Relaxed structures from a DFT study of the etch step (*Si)2SiBr2 + HF(g) → (*Si)SiBr2F + *SiH (HF breaking the Si-Si back bond; once the site has reacted with 1 Br2) on Si(100)-(2×1), with one Br on each dimer atom

They can include metastable forms, forms that only their symmetry keeps from distorting, and reference structures, such as a clean host or a free molecule. Many lattices were held, and may come from another functional. Learned potentials proposed many of the starting structures, and made any amorphous part.

A slab (10 Br, 1 F, 17 H and 56 Si atoms), relaxed in r2SCAN+rVV10 with the first 32 atoms held:
84
Lattice="10.8715 0 0 0 10.8715 0 0 0 27.5" pbc="T T F"
H 0.806 0.806 6.004
H 6.24 0.804 6
H 1.912 1.912 6.004
H 7.349 1.914 6
H 3.524 3.524 6.004
H 8.958 3.522 6
H 4.63 4.63 6.004
H 10.067 4.632 6
H 0.804 6.24 6
H 6.242 6.242 6.004
H 1.914 7.349 6
H 7.348 7.348 6.004
H 3.522 8.958 6
H 8.959 8.959 6.004
H 4.632 10.067 6
H 10.066 10.066 6.004
Si 0 0 6.927
Si 5.436 0 6.927
Si 2.718 2.718 6.927
Si 8.154 2.718 6.927
Si 0 5.436 6.927
Si 5.436 5.436 6.927
Si 2.718 8.154 6.927
Si 8.154 8.154 6.927
Si 4.077 1.359 8.286
Si 9.513 1.359 8.286
Si 1.359 4.077 8.286
Si 6.795 4.077 8.286
Si 4.077 6.795 8.286
Si 9.513 6.795 8.286
Si 1.359 9.513 8.286
Si 6.795 9.513 8.286
Si 8.147 0.009 9.638
Si 5.463 2.701 9.643
Si 10.847 2.746 9.63
Si 2.687 5.462 9.63
Si 0.028 8.126 9.643
Si 5.43 8.157 9.631
Si 2.734 10.857 9.642
Si 8.149 5.425 9.666
Si 1.349 1.378 10.918
Si 4.073 4.097 10.902
Si 9.517 9.497 10.928
Si 6.766 6.802 10.986
Si 4.091 9.489 11.029
Si 6.82 1.359 11.057
Si 9.52 4.083 11.063
Si 1.352 6.774 11.08
Si 10.858 0.02 12.234
Si 2.721 2.753 12.22
Si 5.319 5.476 12.305
Si 8.191 8.133 12.286
Si 2.734 8.153 12.434
Si 5.488 10.81 12.398
Si 8.178 2.717 12.462
Si 0.004 5.402 12.492
Si 3.998 1.325 13.547
Si 6.732 4.191 13.643
Si 1.307 9.568 13.646
Si 6.896 9.447 13.737
Si 9.576 1.28 13.767
Si 1.456 3.998 13.769
Si 9.478 6.824 13.799
Si 4.03 6.776 13.859
Si 5.311 2.757 14.792
Si 2.279 0.443 14.866
Si 0.569 2.128 14.924
Si 10.431 8.68 14.913
Si 7.6 5.941 14.95
Si 5.938 7.693 14.96
Si 8.71 10.324 14.99
Si 2.517 5.518 15.291
Br 0.283 5.482 16.081
Br 6.532 1.678 16.256
Br 3.945 3.741 16.354
Br 3.077 0.034 16.899
Br 5.857 8.429 17.05
Br 0.305 8.611 17.002
Br 0.05 2.291 17.112
Br 7.872 5.281 17.061
Br 3.091 6.641 17.219
Br 8.559 10.529 17.224
H 1.806 2.982 18.5
F 2.486 3.328 19.036

A slab (10 Br, 1 F, 17 H and 56 Si atoms), relaxed in r2SCAN+rVV10 with the first 32 atoms held:
84
Lattice="10.8715 0 0 0 10.8715 0 0 0 27.5" pbc="T T F"
H 0.806 0.806 6.004
H 6.24 0.804 6
H 1.912 1.912 6.004
H 7.349 1.914 6
H 3.524 3.524 6.004
H 8.958 3.522 6
H 4.63 4.63 6.004
H 10.067 4.632 6
H 0.804 6.24 6
H 6.242 6.242 6.004
H 1.914 7.349 6
H 7.348 7.348 6.004
H 3.522 8.958 6
H 8.959 8.959 6.004
H 4.632 10.067 6
H 10.066 10.066 6.004
Si 0 0 6.927
Si 5.436 0 6.927
Si 2.718 2.718 6.927
Si 8.154 2.718 6.927
Si 0 5.436 6.927
Si 5.436 5.436 6.927
Si 2.718 8.154 6.927
Si 8.154 8.154 6.927
Si 4.077 1.359 8.286
Si 9.513 1.359 8.286
Si 1.359 4.077 8.286
Si 6.795 4.077 8.286
Si 4.077 6.795 8.286
Si 9.513 6.795 8.286
Si 1.359 9.513 8.286
Si 6.795 9.513 8.286
Si 8.135 0.024 9.637
Si 5.46 2.71 9.648
Si 10.862 2.735 9.602
Si 2.707 5.465 9.642
Si 0.032 8.136 9.639
Si 2.761 10.804 9.641
Si 8.111 5.44 9.653
Si 5.421 8.167 9.665
Si 1.347 1.312 10.848
Si 4.085 4.098 10.937
Si 9.511 9.509 10.908
Si 9.503 4.082 10.969
Si 6.723 6.784 11.031
Si 6.802 1.367 11.069
Si 1.385 6.811 11.073
Si 4.108 9.491 11.131
Si 2.685 2.686 12.121
Si 0.009 0 12.216
Si 10.798 5.463 12.34
Si 8.141 8.194 12.251
Si 8.235 2.713 12.399
Si 5.346 5.408 12.436
Si 5.452 0.049 12.51
Si 2.764 8.103 12.557
Si 1.3 3.963 13.477
Si 9.598 1.28 13.722
Si 3.998 1.555 13.68
Si 6.934 4.184 13.683
Si 9.521 6.946 13.684
Si 1.389 9.654 13.669
Si 6.896 9.496 13.76
H 2.452 4.838 13.867
Si 4.063 6.688 14.054
Si 2.273 0.593 14.922
Si 0.519 2.227 14.89
Si 7.767 6.037 14.94
Si 10.51 8.746 14.875
Si 5.496 2.906 14.953
Si 5.999 7.699 14.978
Si 8.751 10.33 14.986
Br 0.599 5.724 15.775
F 2.764 3.943 16.025
Si 2.834 5.561 15.954
Br 6.391 1.296 16.152
Br 5.353 4.416 16.664
Br 0.484 8.675 16.947
Br 2.952 0.306 17.018
Br 10.744 2.575 16.989
Br 8.43 5.767 17.059
Br 5.654 8.366 17.067
Br 8.598 10.405 17.232
Br 2.998 6.312 18.043

A slab (10 Br, 1 F, 17 H and 56 Si atoms), relaxed in r2SCAN+rVV10 with the first 32 atoms held:
84
Lattice="10.8715 0 0 0 10.8715 0 0 0 27.5" pbc="T T F"
H 0.806 0.806 6.004
H 6.24 0.804 6
H 1.912 1.912 6.004
H 7.349 1.914 6
H 3.524 3.524 6.004
H 8.958 3.522 6
H 4.63 4.63 6.004
H 10.067 4.632 6
H 0.804 6.24 6
H 6.242 6.242 6.004
H 1.914 7.349 6
H 7.348 7.348 6.004
H 3.522 8.958 6
H 8.959 8.959 6.004
H 4.632 10.067 6
H 10.066 10.066 6.004
Si 0 0 6.927
Si 5.436 0 6.927
Si 2.718 2.718 6.927
Si 8.154 2.718 6.927
Si 0 5.436 6.927
Si 5.436 5.436 6.927
Si 2.718 8.154 6.927
Si 8.154 8.154 6.927
Si 4.077 1.359 8.286
Si 9.513 1.359 8.286
Si 1.359 4.077 8.286
Si 6.795 4.077 8.286
Si 4.077 6.795 8.286
Si 9.513 6.795 8.286
Si 1.359 9.513 8.286
Si 6.795 9.513 8.286
Si 8.147 0.009 9.637
Si 5.465 2.701 9.643
Si 10.846 2.747 9.631
Si 2.688 5.462 9.63
Si 0.028 8.126 9.644
Si 5.43 8.157 9.63
Si 2.734 10.857 9.642
Si 8.148 5.425 9.665
Si 1.351 1.379 10.917
Si 4.076 4.099 10.902
Si 9.517 9.498 10.928
Si 6.767 6.803 10.985
Si 4.09 9.487 11.028
Si 6.82 1.356 11.058
Si 9.517 4.082 11.064
Si 1.352 6.772 11.08
Si 10.858 0.023 12.231
Si 2.724 2.755 12.217
Si 5.32 5.48 12.305
Si 8.192 8.133 12.287
Si 2.735 8.149 12.434
Si 5.49 10.806 12.397
Si 8.176 2.715 12.466
Si 0.003 5.4 12.49
Si 4.003 1.326 13.541
Si 6.73 4.194 13.645
Si 1.306 9.566 13.638
Si 6.898 9.446 13.74
Si 9.581 1.282 13.77
Si 1.456 3.997 13.765
Si 9.48 6.824 13.799
Si 4.033 6.776 13.864
Si 5.31 2.758 14.795
Si 2.284 0.437 14.853
Si 0.577 2.125 14.926
Si 10.433 8.681 14.911
Si 7.604 5.94 14.952
Si 5.944 7.692 14.966
Si 8.713 10.327 14.989
Si 2.517 5.513 15.291
Br 0.287 5.482 16.081
Br 6.533 1.685 16.261
Br 3.919 3.721 16.355
Br 3.1 0.001 16.875
Br 0.311 8.608 16.998
Br 0.105 2.296 17.123
Br 7.882 5.271 17.06
Br 5.873 8.417 17.06
Br 3.096 6.635 17.225
Br 8.572 10.541 17.221
H 2.048 2.428 18.519
F 2.729 2.706 19.09

A slab (10 Br, 1 F, 17 H and 56 Si atoms), relaxed in r2SCAN+rVV10 with the first 32 atoms held:
84
Lattice="10.8715 0 0 0 10.8715 0 0 0 27.5" pbc="T T F"
H 0.806 0.806 6.004
H 6.24 0.804 6
H 1.912 1.912 6.004
H 7.349 1.914 6
H 3.524 3.524 6.004
H 8.958 3.522 6
H 4.63 4.63 6.004
H 10.067 4.632 6
H 0.804 6.24 6
H 6.242 6.242 6.004
H 1.914 7.349 6
H 7.348 7.348 6.004
H 3.522 8.958 6
H 8.959 8.959 6.004
H 4.632 10.067 6
H 10.066 10.066 6.004
Si 0 0 6.927
Si 5.436 0 6.927
Si 2.718 2.718 6.927
Si 8.154 2.718 6.927
Si 0 5.436 6.927
Si 5.436 5.436 6.927
Si 2.718 8.154 6.927
Si 8.154 8.154 6.927
Si 4.077 1.359 8.286
Si 9.513 1.359 8.286
Si 1.359 4.077 8.286
Si 6.795 4.077 8.286
Si 4.077 6.795 8.286
Si 9.513 6.795 8.286
Si 1.359 9.513 8.286
Si 6.795 9.513 8.286
Si 8.145 0.009 9.638
Si 5.463 2.698 9.64
Si 10.848 2.747 9.627
Si 2.69 5.464 9.632
Si 0.028 8.128 9.642
Si 5.43 8.156 9.634
Si 2.736 10.853 9.643
Si 8.146 5.428 9.667
Si 1.345 1.371 10.911
Si 4.073 4.089 10.9
Si 9.517 9.497 10.927
Si 6.757 6.797 10.996
Si 4.089 9.483 11.036
Si 6.811 1.353 11.058
Si 9.524 4.088 11.058
Si 1.363 6.79 11.078
Si 10.857 0.02 12.234
Si 2.719 2.741 12.207
Si 5.311 5.46 12.317
Si 8.188 8.137 12.286
Si 8.181 2.711 12.444
Si 5.479 10.807 12.413
Si 0.015 5.418 12.475
Si 2.732 8.163 12.458
Si 3.982 1.326 13.563
Si 6.758 4.189 13.629
Si 1.466 4.008 13.735
Si 6.901 9.448 13.749
Si 1.32 9.611 13.673
Si 9.574 1.29 13.752
Si 9.502 6.846 13.786
Si 4.055 6.789 13.883
Si 5.335 2.752 14.765
Si 2.246 0.516 14.915
Si 0.531 2.184 14.919
Si 7.65 5.927 14.936
Si 10.444 8.705 14.922
Si 5.987 7.665 14.968
Si 8.715 10.341 14.992
Si 2.553 5.475 15.285
F 3.15 8.643 15.527
Br 0.379 5.566 16.061
Br 6.501 1.672 16.27
Br 3.99 3.796 16.335
H 3.098 8.164 16.366
Br 2.976 0.336 17.02
Br 7.974 5.243 17.035
Br 0.309 8.649 17.029
Br 0.009 2.423 17.074
Br 5.909 8.351 17.08
Br 8.562 10.559 17.226
Br 3.095 6.488 17.525

A slab (10 Br, 1 F, 17 H and 56 Si atoms), relaxed in r2SCAN+rVV10 with the first 32 atoms held:
84
Lattice="10.8715 0 0 0 10.8715 0 0 0 27.5" pbc="T T F"
H 0.806 0.806 6.004
H 6.24 0.804 6
H 1.912 1.912 6.004
H 7.349 1.914 6
H 3.524 3.524 6.004
H 8.958 3.522 6
H 4.63 4.63 6.004
H 10.067 4.632 6
H 0.804 6.24 6
H 6.242 6.242 6.004
H 1.914 7.349 6
H 7.348 7.348 6.004
H 3.522 8.958 6
H 8.959 8.959 6.004
H 4.632 10.067 6
H 10.066 10.066 6.004
Si 0 0 6.927
Si 5.436 0 6.927
Si 2.718 2.718 6.927
Si 8.154 2.718 6.927
Si 0 5.436 6.927
Si 5.436 5.436 6.927
Si 2.718 8.154 6.927
Si 8.154 8.154 6.927
Si 4.077 1.359 8.286
Si 9.513 1.359 8.286
Si 1.359 4.077 8.286
Si 6.795 4.077 8.286
Si 4.077 6.795 8.286
Si 9.513 6.795 8.286
Si 1.359 9.513 8.286
Si 6.795 9.513 8.286
Si 8.147 0.009 9.637
Si 5.465 2.701 9.644
Si 10.846 2.746 9.63
Si 2.688 5.462 9.629
Si 0.029 8.126 9.645
Si 5.43 8.157 9.63
Si 2.735 10.857 9.642
Si 8.149 5.425 9.666
Si 1.35 1.379 10.916
Si 4.076 4.099 10.902
Si 9.516 9.497 10.928
Si 6.766 6.802 10.986
Si 4.091 9.487 11.028
Si 6.822 1.357 11.058
Si 9.517 4.081 11.064
Si 1.353 6.771 11.08
Si 10.858 0.023 12.231
Si 2.723 2.755 12.215
Si 5.32 5.478 12.307
Si 8.191 8.133 12.287
Si 2.736 8.148 12.434
Si 5.491 10.806 12.397
Si 8.178 2.715 12.466
Si 0.005 5.398 12.49
Si 4.001 1.326 13.537
Si 6.731 4.191 13.645
Si 1.305 9.563 13.636
Si 6.899 9.445 13.743
Si 9.582 1.282 13.773
Si 1.458 3.995 13.766
Si 9.481 6.823 13.798
Si 4.033 6.776 13.866
Si 2.286 0.433 14.849
Si 5.311 2.753 14.792
Si 0.581 2.123 14.929
Si 10.433 8.68 14.911
Si 7.606 5.936 14.951
Si 5.947 7.689 14.968
Si 8.715 10.327 14.992
Si 2.518 5.512 15.292
Br 0.287 5.484 16.076
Br 6.529 1.672 16.254
Br 3.928 3.724 16.354
Br 3.109 10.86 16.866
Br 0.31 8.607 16.999
Br 0.13 2.3 17.127
Br 7.884 5.261 17.057
Br 5.885 8.41 17.065
Br 3.098 6.628 17.231
Br 8.579 10.551 17.225
H 2.122 2.316 18.52
F 2.775 2.611 19.114

A slab (10 Br, 1 F, 17 H and 56 Si atoms), relaxed in r2SCAN+rVV10 with the first 32 atoms held:
84
Lattice="10.8715 0 0 0 10.8715 0 0 0 27.5" pbc="T T F"
H 0.806 0.806 6.004
H 6.24 0.804 6
H 1.912 1.912 6.004
H 7.349 1.914 6
H 3.524 3.524 6.004
H 8.958 3.522 6
H 4.63 4.63 6.004
H 10.067 4.632 6
H 0.804 6.24 6
H 6.242 6.242 6.004
H 1.914 7.349 6
H 7.348 7.348 6.004
H 3.522 8.958 6
H 8.959 8.959 6.004
H 4.632 10.067 6
H 10.066 10.066 6.004
Si 0 0 6.927
Si 5.436 0 6.927
Si 2.718 2.718 6.927
Si 8.154 2.718 6.927
Si 0 5.436 6.927
Si 5.436 5.436 6.927
Si 2.718 8.154 6.927
Si 8.154 8.154 6.927
Si 4.077 1.359 8.286
Si 9.513 1.359 8.286
Si 1.359 4.077 8.286
Si 6.795 4.077 8.286
Si 4.077 6.795 8.286
Si 9.513 6.795 8.286
Si 1.359 9.513 8.286
Si 6.795 9.513 8.286
Si 8.144 0.013 9.645
Si 5.447 2.692 9.635
Si 8.206 5.396 9.627
Si 2.669 5.461 9.643
Si 0.009 8.121 9.645
Si 5.424 8.17 9.612
Si 2.713 0.026 9.661
Si 0.001 2.737 9.659
Si 4.052 4.073 10.9
Si 6.855 6.816 10.859
Si 9.531 9.514 10.939
Si 1.381 1.434 11.032
Si 4.057 9.499 10.999
Si 6.807 1.371 11.054
Si 9.531 4.059 11.087
Si 1.291 6.749 11.095
Si 5.473 5.445 12.086
Si 10.869 0.013 12.279
Si 8.176 8.133 12.259
Si 2.761 2.833 12.413
Si 2.674 8.159 12.367
Si 5.434 10.839 12.363
Si 8.178 2.706 12.477
Si 10.816 5.392 12.585
Si 4.15 6.736 13.459
Si 6.737 4.217 13.604
Si 4.065 1.339 13.674
Si 6.814 9.439 13.651
Si 1.314 9.549 13.699
Si 9.505 1.211 13.795
Si 9.382 6.843 13.85
Si 1.32 3.967 13.985
H 3.491 5.655 14.23
Si 5.76 7.701 14.79
Si 2.291 0.437 14.924
Si 5.447 2.783 14.876
Si 10.397 8.681 14.939
Si 0.464 2.002 15.012
Si 7.432 6.025 14.957
Si 8.589 10.224 14.956
F 1.792 6.86 15.272
Si 1.522 5.407 15.895
Br 7.037 2.007 16.212
Br 4.143 3.758 16.37
Br 10.251 5.205 16.413
Br 4.809 8.118 16.745
Br 3.03 0.185 17.005
Br 0.198 8.621 17.07
Br 7.965 9.958 17.104
Br 10.8 1.955 17.185
Br 7.267 5.589 17.154
Br 2.273 5.609 17.988

A slab (10 Br, 1 F, 17 H and 56 Si atoms), relaxed in r2SCAN+rVV10 with the first 32 atoms held:
84
Lattice="10.8715 0 0 0 10.8715 0 0 0 27.5" pbc="T T F"
H 0.806 0.806 6.004
H 6.24 0.804 6
H 1.912 1.912 6.004
H 7.35 1.914 6
H 3.524 3.524 6.004
H 8.958 3.522 6
H 4.63 4.63 6.004
H 10.067 4.632 6
H 0.804 6.24 6
H 6.242 6.242 6.004
H 7.348 7.348 6.004
H 1.914 7.35 6
H 3.522 8.958 6
H 8.959 8.959 6.004
H 4.632 10.067 6
H 10.066 10.066 6.004
Si 0 0 6.927
Si 5.436 0 6.927
Si 2.718 2.718 6.927
Si 8.154 2.718 6.927
Si 0 5.436 6.927
Si 5.436 5.436 6.927
Si 2.718 8.154 6.927
Si 8.154 8.154 6.927
Si 4.077 1.359 8.286
Si 9.513 1.359 8.286
Si 1.359 4.077 8.286
Si 6.795 4.077 8.286
Si 4.077 6.795 8.286
Si 9.513 6.795 8.286
Si 1.359 9.513 8.286
Si 6.795 9.513 8.286
Si 8.144 0.014 9.645
Si 5.448 2.691 9.634
Si 8.206 5.395 9.628
Si 2.67 5.461 9.644
Si 0.011 8.12 9.645
Si 5.424 8.171 9.612
Si 2.713 0.026 9.661
Si 0.003 2.737 9.662
Si 4.052 4.07 10.901
Si 6.855 6.815 10.858
Si 9.532 9.514 10.938
Si 1.383 1.432 11.036
Si 4.056 9.499 11
Si 6.807 1.372 11.054
Si 9.531 4.059 11.089
Si 1.29 6.748 11.097
Si 5.473 5.442 12.085
Si 10.868 0.012 12.282
Si 8.176 8.133 12.256
Si 2.768 2.828 12.419
Si 2.672 8.159 12.368
Si 5.434 10.838 12.361
Si 8.176 2.708 12.48
Si 10.817 5.391 12.588
Si 4.152 6.738 13.456
Si 6.737 4.221 13.608
Si 6.817 9.441 13.646
Si 4.076 1.335 13.683
Si 1.314 9.548 13.703
Si 9.505 1.213 13.797
Si 9.382 6.846 13.849
Si 1.322 3.961 13.985
H 3.498 5.663 14.241
Si 5.76 7.706 14.783
Si 2.296 0.433 14.928
Si 5.463 2.78 14.885
Si 10.394 8.682 14.945
Si 0.467 1.997 15.014
Si 7.432 6.033 14.958
Si 8.586 10.227 14.956
F 1.772 6.851 15.267
Si 1.513 5.398 15.894
Br 7.085 2.059 16.217
Br 4.145 3.737 16.376
Br 10.243 5.192 16.411
Br 4.795 8.12 16.732
Br 3.024 0.173 17.012
Br 0.182 8.61 17.079
Br 7.943 9.97 17.097
Br 10.807 1.949 17.188
Br 7.266 5.618 17.159
Br 2.275 5.599 17.981
